We ran SevenNet-0 (machine-learned potential) on Ir₉FeV₂ (No. 123) (remark: not the ground state) and found that its B0 is 306 GPa.
When Bi₂Sn₂Ca (No. 166) is calculated with DFT (PBEsol), the B0 is 40 GPa.
We ran DFT (PBEsol) on Al₄InN₂As₃ (No. 119) and found that its B0 is 95 GPa.
When NbTaNa₂O₆ (No. 146) is calculated with MACE-MPA-0 (machine-learned potential), the B0 is 111 GPa.
When SnAuSc (No. 194) is calculated with DFT (PBEsol), the B0 is 96 GPa.
When TiNbInC (P-3m1) (on the lattice of HfNbInC) is calculated with MACE-MPA-0 (machine-learned potential), the B0 is 98 GPa.
We ran MACE-MPA-0 (machine-learned potential) on Pt₅CrP (No. 123) and found that its B0 is 220 GPa.
We ran MACE-MPA-0 (machine-learned potential) on GaNi₄Mn₄Nb₄Si₃ (No. 215) and found that its B0 is 170 GPa.
When Zn₂Fe₂LaC (No. 123) (same cell size and shape as LaRu₂Zn₂C) is calculated with DFT (PBEsol), the B0 is 81 GPa.
We ran PET-OMat-S (machine-learned potential) on Ag₂BaP₂ (No. 139) and found that its B0 is 62 GPa.
When Al₃CuP₂Se₂ (No. 115) is calculated with DFT (PBEsol), the B0 is 79 GPa.
When Al₂CuCo₃ (No. 156) is calculated with EAM (force field) (remark: doubtful: it relaxed to a cell whose proportions differ from the given one's by over 8%), the B0 is 89 GPa.